Simulation summary

With DFT-PBEsol, we obtain for NaCaP (space group F4̄3m, #216) a refractive index at 193 nm of 0.987, a 193 nm extinction coefficient of 1.561, a directionally averaged long-wavelength refractive index of 2.466 and a birefringence (n_e − n_o) of 0.000.